Calculated properties

We ran r²SCAN+rVV10 with HSE06 band edges on interstitial Sb in Ga7AlSb8 (F-43m) and found that its number of unpaired electrons (q = +1) is 0.00, its number of unpaired electrons (q = 0) is 1 and its number of unpaired electrons (q = -1) is 0.00.
We ran r²SCAN with HSE06 band edges on N on the O site (NO) in takedaite (tricalcium diborate) and found that its number of unpaired electrons (q = +2) is 1, its number of unpaired electrons (q = +1) is 0.00, its number of unpaired electrons (q = 0) is 1 and its number of unpaired electrons (q = -1) is 0.00.
We ran r²SCAN with HSE06 band edges on Li on the Mg site (LiMg) in zinc blende magnesium sulphide and found that its number of unpaired electrons (q = +1) is 0.00, its number of unpaired electrons (q = 0) is 1 and its number of unpaired electrons (q = -1) is 0.00.
We ran r²SCAN with HSE06 band edges on Cr on Si's site in BaSiF6 (R-3m) (remark: Its formation energy is below zero at every Fermi level, so either the crystal takes up this defect in bulk, or a competing phase that would limit it isn't listed) and found that its number of unpaired electrons (q = +1) is 1, its number of unpaired electrons (q = 0) is 2, its number of unpaired electrons (q = -1) is 3 and its number of unpaired electrons (q = -2) is 4.